DFT results

reaction [AlF2(H2O)4]⁺ + F⁻ ⇌ [AlF3(H2O)3] + H2O in aqueous solution by ωB97M-V/C-PCM//B3LYP-D4 with no outer waters (remark: the same calculation in ωB97M-V/SMD missed its lab check) => log10 of the binding constant at 25 °C 20.8
the aqueous equilibrium [Co(H2O)6]³⁺ + H2PO4⁻ ⇌ [Co(H2PO4)(H2O)5]²⁺ + H2O, ligand, in any protonation state: phosphate by r²SCAN-D4/SMD//B3LYP-D4 with 12 explicit outer waters (remark: the same calculation in ωB97M-V/SMD missed its lab check; the method's mean absolute error on like measurements is 1.9 log units; a structure keeps a stray imaginary mode) => log10 of the binding constant at 25 °C 2.7
the aqueous equilibrium [Mn(H2O)6]²⁺ + NO3⁻ ⇌ [Mn(NO3)(H2O)5]⁺ + H2O, ligand, in any protonation state: nitrate by PBE0-D3(BJ)/SMD//B3LYP-D4 with 12 explicit outer waters (remark: the same calculation in ωB97M-V/SMD missed its lab check; the method's mean absolute error on like measurements is 2.2 log units) => log10 of the binding constant at 25 °C 0.4
aqueous-phase ligand exchange equilibrium [In(H2O)6]³⁺ + C3H4N2 ⇄ [In(C3H4N2)(H2O)5]³⁺ + H2O, ligand, in any protonation state: imidazole by ωB97M-V/SMD//B3LYP-D4 with no outer waters (remark: this method missed its lab check; the method's mean absolute error on like measurements is 8.1 log units) => log10 of the binding constant at 25 °C 6.7, standard Gibbs energy of reaction at 25 °C -38.2 kJ/mol